Simulation summary

- clean W(110) compared with amorphous SiO2 with an OH density of 4.1 nm⁻², initial uptake of MoOCl4 after the inhibitor 3-hexyne (100 Pa; a full layer wherever it stays), under 10 Pa of precursor: transition-state theory on optB88-vdW//r²SCAN+rVV10 (no better than guessing on published processes) (remark: r2SCAN+rVV10 missed its lab check on sticking probabilities; first steps on ideal surfaces, not a film's selectivity; one patch of a glass that a learned potential made; the limits are for a further step that takes 1 s or no time; the slab has a lower form; this approach missed its lab check on selectivity; uptake on W(110) is rough) minimum log10 ratio of the uptake rate on W(110) to that on SiO2 at 250 °C -4.6, minimum log10 ratio of the uptake rate on W(110) to that on SiO2 at 400 °C -6.6, minimum log10 ratio of the uptake rate on W(110) to that on SiO2 at 550 °C -7.8, maximum log10 ratio of uptake rates, W(110) over SiO2, at 250 °C (upper bound) 1.1, maximum log10 ratio of uptake rates, W(110) over SiO2, at 400 °C (upper bound) -1.6, maximum log10 ratio of uptake rates, W(110) over SiO2, at 550 °C (upper bound) -1.3